DFT results

PBE predicts that γ-KNO3 (under uniaxial strain of +1% in the [1-100] direction) (remark: without LO-TO splitting) has a highest zone-center phonon of 1342 cm⁻¹.